Formula & Space group & Theory & Formation enthalpy [eV atom⁻¹] \\
\hline
Hf4NbC5 & I4/m & DFT-HSE06 & -1.00 \\